First-principles data

H4PtSr in Immm, orthorhombic by PET-OMat-S (machine-learned potential) → enthalpy of formation -0.54 eV atom⁻¹
C3H7AsO2 in P-1, triclinic by vdW-DF2 (remark: doubtful: it includes the strain energy of another functional's geometry) → enthalpy of formation -0.33 eV atom⁻¹